Simulation summary

Cu at the Co site of the Σ9 (221) symmetric tilt grain boundary about [1-10] in fluorite CoSi$_{2}$, boundary loaded with 0.79 solute atoms per nm²; RPBE (remark: not checked against measurements); segregation energy at the most favorable site relative to the corresponding bulk CoSi$_{2}$ site, negative if segregating -0.07 eV
O interstitial near the amorphous Al$_{2}$O$_{3}$/amorphous InGa$_{3}$Zn$_{2}$O$_{8}$ interface, interface 1, depth 5.4 Å into a-Al$_{2}$O$_{3}$, CN(Al) = 1 and CN(O) = 1 for charge 0, CN(Al) = 3 for charge -2; hybrid DFT (HSE06) (remark: one site in one model); net magnetic moment (spin only) in charge state -1 1 μB; nearest-neighbor distance of the O atom, to Al, charge state -1 1.870 Å; IAO charge of the O atom, charge state -1 -0.53 e; maximum on-site spin moment from Hirshfeld partitioning, on O, charge state -1 0.69 μB
m-hafnium(IV) oxide, complex of La replacing Hf and F replacing O, charge -1, spin 1/2, on the O site with 3 Hf at a mean 2.08 Å, about C1 symmetry, nucleus: Hf with 6 O at 2.07 to 2.28 Å and 1 F at 2.12 Å, with the most spin; hybrid DFT (HSE06) (remark: hardly checked against measurements for such a metal; this charge is never the stable one; the orbital term is left out, and may be large; the isotropic part lacks core polarization); ¹⁷⁷Hf isotropic hyperfine parameter a$_{iso}$ -6.98 MHz; dipolar ¹⁷⁷Hf hyperfine coupling constant T (A∥ = a$_{iso}$ + 2T) 7.50 MHz
gas-phase abstraction reaction of SiCl(CH$_{3}$)$_{3}$ with OH to give SiCl(CH$_{2}$)(CH$_{3}$)$_{2}$ and H$_{2}$O; transition-state theory with Eckart tunneling on PW6B95-D3(BJ)//ωB97X-D3(BJ); log₁₀[k$_{∞}$(100 °C)/(cm³ molec⁻¹ s⁻¹)] -11.7; log₁₀[k$_{∞}$(200 °C)/(cm³ molec⁻¹ s⁻¹)] -11.9; log₁₀[k$_{∞}$(300 °C)/(cm³ molec⁻¹ s⁻¹)] -11.9; log₁₀[k$_{∞}$(400 °C)/(cm³ molec⁻¹ s⁻¹)] -11.9
amorphous Ga-Zn-O with Ga:Zn = 5:1, O atom (bonded to 3 Ga; 3.80 Å from the defect) at an O vacancy (charge 0; the missing O was bonded to 3 Ga; nearest metals Ga at 1.6 Å, Ga at 1.6 Å, Ga at 2.9 Å, Zn at 3.7 Å and Ga at 3.7 Å); LAK on r2SCAN geometries (remark: such values missed their lab check; a learned potential made the glass); ¹⁷O QCC (C_Q) 5.45 MHz
elementary step HCHO* ⟶ HCO* + H* on a Ru(0001) surface precovered with 2,3-dimethylbutadiene at 1.3 nm⁻², 1.59 nm² cell, dmbd: 2,3-dimethylbutadiene; harmonic transition-state theory on optB88-vdW//rev-vdW-DF2 (remark: the same calculation in rev-vdW-DF2 missed its lab check on clean surfaces' barriers; an adsorbed state may be short-lived); log₁₀(k_−1/s⁻¹), reverse step, per site with θ = 1 for each reacting adsorbate, T = 300 °C 9.5
gaseous GeH2(OH), name: dihydrido(hydroxo)germanium; binary-encounter-Bethe (BEB) theory on G0W0 levels//ωB97X-D3(BJ) (remark: not checked against measurements); total electron ionization cross section at 10 eV 0.160 Å²; total electron ionization cross section at 12 eV 0.399 Å²; total electron ionization cross section at 15 eV 1.17 Å²; total electron ionization cross section at 20 eV 2.59 Å²; total electron ionization cross section at 30 eV 4.58 Å²; total electron ionization cross section at 50 eV 6.09 Å²
monoclinic zirconium(IV) oxide, complex of Sr replacing Zr and C replacing O, charge -1, spin 1/2, on the O site with 3 Zr at a mean 2.09 Å, about C1 symmetry, nucleus: Zr with 6 O at 2.04 to 2.32 Å and 1 C at 2.27 Å, 2.27 Å from the atom with the most spin; PBEsol on HSE06 geometries (remark: the isotropic part is numerically unsure by about 3 MHz; the isotropic part lacks core polarization); isotropic hyperfine parameter a for zirconium-91 10.4 MHz